Simulation summary

Crystal, Functional, Remark, Result
COOH adsorbed on Ru/Si-terminated CsCl-type RuSi(110), rev-vdW-DF2, -, minimum bond length from adsorbed-species oxygen to surface silicon 1.84 angstrom; minimum bond length from adsorbed-species carbon to surface ruthenium 2.03 angstrom; longest O–C bond in the adsorbed species 1.33 angstrom; O-H bond length of the adsorbed species 0.98 angstrom
gas-phase dissociative electron attachment e⁻ + MoMeF4 → MoMeF3⁻ + F, ωB97M-V//ωB97X-D3(BJ), not checked against measurements, 0 K thermochemical threshold energy 2.70 eV